DFT results

ZrAuCu4 in F-43m, -1.6% (111) biaxial strain by EAM (force field) → volume 14 Å³/atom